Computed values

LaMg2As2 (space group P-3m1), under biaxial strain of +3% in the (0001) plane by r²SCAN → lattice parameter a 4.502 Å, unit cell dimension c 7.098 Å, density 4.497 g/cm³, mean nearest-neighbour distance 2.784 Å, shortest La–neighbor distance in the first coordination shell 3.184 Å, longest center-to-vertex distance in the La coordination polyhedron 3.184 Å
Hg4Mg3STe6 (space group R3m) by MACE-MPA-0 (machine-learned potential) → formation enthalpy -0.5 eV atom⁻¹
NiLuLiGe (space group F-43m) by MS1 → volume per atom 14 Å³ per atom
HfTi2BaO6 (space group P4/mmm) by SevenNet-0 (machine-learned potential) → volume per atom 12 Å³ per atom
FeZn3S4 (space group I-42m) by GGA-PBEsol → single-crystal elastic constant C13 66.22 GPa, single-crystal elastic constant C33 101.6 GPa, single-crystal elastic constant C44 44.02 GPa, largest atomic spin magnetic moment 3.152 μ_B, ν (Hill average) 0.326, longitudinal wave velocity of the polycrystalline aggregate 5.366 km s⁻¹
FeAl (space group Pm-3m), +1.5% shear strain between [001] and [110] by MACE-MPA-0 (machine-learned potential) → E_strain 1.162 meV per atom, shear stress 2.127 GPa
Sn4ZnAlIn4Mg2 (space group I222), under biaxial strain of -1% in the (010) plane by DFT-LDA → calculated band gap 0.0 eV
GdCsS2 (space group P63/mmc) by SOGGA → net magnetic moment μ 1.8 μB per atom
AgGe2Te3 (space group C2/m), atomic ordering with C2/m symmetry by MACE-MPA-0 (machine-learned potential) → shear modulus (VRH average) 20.51 GPa, Young's modulus E in the Hill approximation 53.82 GPa, max. Γ phonon freq. (computed cell) 146.0 cm⁻¹, ΔE vs. Immm order -1.014 meV per atom, ν (Hill average) 0.312, longitudinal wave velocity of the polycrystalline aggregate 3.356 km s⁻¹
ZnGa2S4 (zinc thiogallate) (space group P-3m1), fixed ZnIn2S4 cell by HSE06+D3 → calculated direct gap Eg,dir 1.111 eV, hole effective mass (harmonic mean over directions) 0.548 mₑ
ordered Hg0.6Zn0.4Te (space group Cm) by PET-OMat-S (machine-learned potential) (remark: without LO-TO splitting) → top zone-centre optical mode 164 cm⁻¹
SnSc2Se2Te2 (space group P1) by r²SCAN → density 5.173 g/cm³, mean nearest-neighbour distance 2.764 Å, lattice parameter a 6.972 Å, lattice parameter b 7.075 Å, unit cell dimension c 8.515 Å